Formula, Space group, Case, Theory, Result, measured
half-Heusler HfRhAs, F-43m, (110) surface, DFT (r2SCAN), surface energy 1.85 J/m², -
orthorhombic AlP, "Pbam, no. 55", -, hybrid DFT (HSE06), calculated electronic band gap 2.61 eV, "AlP (F-43m): band gap 2.45 eV (300 K, indirect)"